compound & space group & case & functional & result \\
\hline
(1 0 0)-oriented Y2PtSn surface & P21/m & Y-terminated, with Y and PtSn beneath & DFT-r2SCAN & change in distance of the outermost Y atoms from the slab midplane on relaxation -0.24 Å \\
(1 1 0)-oriented Hg3ZnS4 surface & P-43m & terminated by a half-occupied layer of Hg, with S beneath & r2SCAN+rVV10 & change in distance of the outermost Hg atoms from the slab midplane on relaxation -0.68 Å \\
(2 0 -1)-oriented Sr9Cu2Zn4O14 surface & C2/m & terminated by a half-occupied layer of Sr, with SrZn beneath & DFT-r2SCAN & change in distance of the outermost Sr atoms from the slab midplane on relaxation -0.23 Å \\
(1 0 0)-oriented NbRhSb surface & F-43m & terminated by a half-occupied layer of Rh, with NbSb beneath & DFT-r2SCAN & change in distance of the outermost Rh atoms from the slab midplane on relaxation -0.50 Å \\
Y5Al4 & C2/m & (010) surface, ending in Y5Al4 over Y5Al4 & DFT-r2SCAN & change in distance of the outermost Al atoms from the slab midplane on relaxation -0.16 Å \\
(0 0 1)-oriented Ba8IrO2 surface & C2/m & O-terminated, with Ba beneath & r2SCAN+rVV10 & change in distance of the outermost O atoms from the slab midplane on relaxation -0.69 Å \\
(0001)-oriented Mg3Sb2 surface & P-3m1 & Mg-terminated, with Sb beneath & r2SCAN+rVV10 & change in distance of the outermost Mg atoms from the slab midplane on relaxation -0.22 Å \\
Zn2O(SO4) & C2/m & (1 0 0) surface, terminated by 2 O, with Zn beneath & DFT-r2SCAN & change in distance of the outermost O atoms from the slab midplane on relaxation -0.04 Å \\